Calculated properties

An O atom (bonded to 3 In and 1 Ga; 3.66 Å from the defect) at an O vacancy (charge +2; the missing O was bonded to 2 In and 2 Ga; nearest metals Ga at 2.0 Å, Ga at 2.1 Å, In at 2.6 Å, In at 2.7 Å and In at 3.6 Å) in amorphous In-Ga oxide (In:Ga = 3:1) was studied in r2SCAN meta-GGA (remark: such values missed their lab check; a learned potential made the glass), where its ¹⁷O quadrupole coupling constant (C_Q) equals -1.56 MHz and its EFG tensor asymmetry equals 0.81.